Calculations on Fd-3m Si (110) covered by Pm-3m LaZn (110) with r²SCAN+rVV10 yield a shortest interfacial contact distance of 2.58 Å and an interfacial dipole of -1.65 eV. Calculations on Sn on AlN (10-10) with r2SCAN yield an interface energy of 1.83 J/m².